Simulation summary

triclinic Fe$_{8}$O$_{9}$ (P$\bar{1}$) / r²SCAN+U / magnetic moment per atom 0.00 μ_B/atom